DFT results

Q: What does HSE06 + SOC give for holes in CsNbN2 (space group Fd-3m)?
A: The thermoelectric power (TEP) at 300 K with doping of 1e+18 per cubic centimetre is 644 uV/K, the thermoelectric power (TEP) at 300 K with doping of 1e+19 per cubic centimetre is 446 uV/K, the thermoelectric power (TEP) at 300 K with doping of 1e+20 per cubic centimetre is 248 uV/K and the thermoelectric power (TEP) at 300 K with doping of 1e+21 per cubic centimetre is 65 uV/K.

Task: estimate the r²SCAN result for Ge<sub>3</sub>P<sub>4</sub> (space group P-43m, #215) (at 600 K).
Answer: phonon frequency below which 50% of the heat is carried 77 cm⁻¹ and phonon frequency below which 90% of the heat is carried 138 cm⁻¹

Q: What does r²SCAN give for LaBaON (space group Pca2<sub>1</sub>, #29)?
A: The average LO phonon energy is 55 meV.

Task: estimate the r²SCAN result for HgZnS2 (space group Pmn21).
Answer: high-frequency dielectric constant 7.09, ionic part of the relative permittivity 6.84, index of refraction 2.66, refractive index anisotropy (Δn) 0.078, below-bandgap Fresnel reflectance 0.206 and optical polarizability 14.4 Å³ per formula unit

Q: What does HSE06 + SOC give for holes in ZnBeS2 (space group Pmn21)?
A: The peak thermoelectric power factor per relaxation time at 300 K is 9.2 ×10¹⁰ W/(m K² s), the peak thermoelectric power factor per relaxation time at 600 K is 19 ×10¹⁰ W/(m K² s) and the peak thermoelectric power factor per relaxation time at 900 K is 42 ×10¹⁰ W/(m K² s).

Task: estimate the r2SCAN+U+rVV10 result for TiCsI<sub>3</sub> (space group C2/c, #15).
Answer: Cs phonon band center 40 cm⁻¹, Ti phonon band center 170 cm⁻¹ and I phonon band center 73 cm⁻¹

Task: estimate the r²SCAN result for cupric oxide (space group P4<sub>2</sub>/mmc, #131).
Answer: mean α<sub>L</sub> (1300 K) 7.6 ppm/°C

Task: estimate the r²SCAN result for PbK<sub>4</sub>O<sub>4</sub> (space group P-1, #2) (at 300 K).
Answer: wavenumber below which modes carry 50% of the heat in a polycrystal with 100 nm grains 39 cm⁻¹ and wavenumber below which modes carry 90% of the heat in a polycrystal with 100 nm grains 130 cm⁻¹

Task: estimate the r2SCAN+rVV10 result for rhombohedral Bi2Te3 (space group R-3m) (remark: without LO-TO splitting).
Answer: ω<sub>max</sub>(Γ) 146 cm⁻¹
When it is measured, the highest zone-centre phonon is 134 cm⁻¹ (single crystal, 298 K, A1g Raman mode, bulk, Raman spectroscopy).

Task: estimate the r²SCAN result for Zn<sub>2</sub>SiO<sub>5</sub> (space group Imm2, #44).
Answer: dimensionless Fröhlich coupling strength for electrons 2.09, polaron binding energy E<sub>pol</sub> (electron) 132 meV, electron polaron effective mass 0.79 mₑ, hole–LO-phonon Fröhlich coupling α<sub>h</sub> 8.42 and average LO phonon energy 61 meV

Task: estimate the r²SCAN result for zinc hexafluorosilicate (space group R-3, #148) (at 300 K).
Answer: a-axis lattice thermal conductivity 4.4 W/(m·K), lattice contribution to the b-axis thermal conductivity 4.4 W/(m·K) and κ<sub>L</sub>,c 6.1 W/(m·K)

Q: What does r2SCAN+rVV10 give for Ba<sub>4</sub>TeS<sub>3</sub> (space group Cmmm, #65) (at 300 K)?
A: The 100 × F<sub>cubic</sub>/F<sub>harmonic</sub> at classical thermal displacements is 19, the percentage contribution of four-phonon processes to the scattering of heat-carrying phonons is 8 and the 100 × κ<sub>C</sub>/(κ<sub>P</sub> + κ<sub>C</sub>) is 4.